Simulation summary

DFT-PBEsol predicts that orthorhombic MnCoNi6 in Pmm2 has a net magnetic moment μ of 1.05 Bohr magnetons per atom.

DFT-r2SCAN predicts that trigonal Ti4TaCrGe4 in P3m1 has a net magnetic moment μ of 0.28 Bohr magnetons per atom.

r2SCAN+rVV10 predicts that tetragonal TaCo5Zn4 in P4/mmm has a net magnetic moment μ of 0.62 Bohr magnetons per atom.

DFT (LDA) predicts that LuFeSi in Cmcm has a net magnetic moment μ of 0.23 Bohr magnetons per atom.

DFT-r2SCAN gives monoclinic MoPO5 in C2/c (at a pressure of 4 GPa) a net magnetic moment μ of 0.14 Bohr magnetons per atom.

DFT-PBEsol predicts that tetragonal MnCu5As in P4/mmm has a net magnetic moment μ of 0.57 Bohr magnetons per atom.

DFT-PBEsol predicts that monoclinic Fe3Te4 in C2/m (remark: not the ground state) has a net magnetic moment μ of 0.52 Bohr magnetons per atom.

DFT-r2SCAN predicts that tetragonal PdCoAu6 in I4/mmm has a net magnetic moment μ of 0.26 Bohr magnetons per atom.

DFT-PBEsol gives tetragonal TiCoNi2 in P4/mmm (under biaxial strain of -1% in the (001) plane) a net magnetic moment μ of 0.18 Bohr magnetons per atom.

RS-DDH gives BeMnO2 in I-42d (remark: not the ground state) a net magnetic moment μ of 1.25 Bohr magnetons per atom.

r2SCAN+rVV10 predicts that monoclinic Sn2MnSe3S3 in Cm (+1.5% (001) biaxial strain, out-of-plane dimension fixed) has a net magnetic moment μ of 0.33 Bohr magnetons per atom.

DFT (LDA) predicts that cubic VAg3 in Pm-3m has a net magnetic moment μ of 0.84 Bohr magnetons per atom.

PBEsol+SOC predicts that cubic MgFe3O4 in Pm-3m (parallel spin alignment) has a net magnetic moment μ of 1.50 Bohr magnetons per atom.

LDA+U gives ZnCoO2 in Pmmm a net magnetic moment μ of 0.00 Bohr magnetons per atom.

DFT-PBEsol gives tetragonal CoPd7 in I4/mmm a net magnetic moment μ of 0.53 Bohr magnetons per atom.

DFT-PBEsol gives tetragonal Ce2MoO6 in I-42m a net magnetic moment μ of 0.22 Bohr magnetons per atom.

DFT-PBEsol gives orthorhombic Cu2Co3PtAl2 in Pmmm (remark: doubtful: it relaxed to a cell whose proportions differ from the given one's by over 8%) a net magnetic moment μ of 0.41 Bohr magnetons per atom.

DFT-r2SCAN gives TaNbV2Se6 in R3 a net magnetic moment μ of 0.37 Bohr magnetons per atom.

HISS predicts that Co4Pd3Ni3 in P3m1 (-2% uniaxial strain along [11-20]) has a net magnetic moment μ of 1.06 Bohr magnetons per atom.

DFT-r2SCAN predicts that trigonal CoPtNi in P3m1 (under biaxial strain of -1.5% in the (11-20) plane) has a net magnetic moment μ of 0.96 Bohr magnetons per atom.

DFT-PBEsol gives Mn2B2Al MAB phase in Cmmm a net magnetic moment μ of 0.14 Bohr magnetons per atom.

DFT (LDA) gives orthorhombic CrRhNi2 in F222 (under biaxial strain of +2.4% in the (001) plane) a net magnetic moment μ of 0.00 Bohr magnetons per atom.

vdW-DF predicts that monoclinic VSeS in Pm (with the lattice vectors of TaSeS) has a net magnetic moment μ of 0.32 Bohr magnetons per atom.

MS1 gives hexagonal FeS in P-6m2 (at a pressure of 6 GPa) (remark: not the ground state) a net magnetic moment μ of 1.50 Bohr magnetons per atom.

DFT-PBEsol predicts that cubic MnPd2Zn in Fm-3m has a net magnetic moment μ of 1.07 Bohr magnetons per atom.

MS-PBEl gives Ag2CoSnS4 in I-42m a net magnetic moment μ of 0.38 Bohr magnetons per atom.

BEEF-vdW gives Y2FeO4 in I4/mmm (at 4 GPa) a net magnetic moment μ of 0.36 Bohr magnetons per atom.

DFT (LDA) predicts that TaMoCo5Pt in P4/mmm (on the lattice of TaMoCo5Ni) has a net magnetic moment μ of 0.00 Bohr magnetons per atom.

WC predicts that cubic WNiCoCu in F-43m (with the lattice vectors of WRhCoCu) (remark: doubtful) has a net magnetic moment μ of 0.33 Bohr magnetons per atom.

DFT-PBEsol gives cubic NiO in Fm-3m (remark: not the ground state) a net magnetic moment μ of 0.54 Bohr magnetons per atom.

DFT-r2SCAN gives tetragonal MgCoPt2B in P4/mmm (with the lattice vectors of MgCoNi2B) a net magnetic moment μ of 0.00 Bohr magnetons per atom.

vdW-DF-cx predicts that monoclinic BaMnAs2O8 in C2/m has a net magnetic moment μ of 0.25 Bohr magnetons per atom.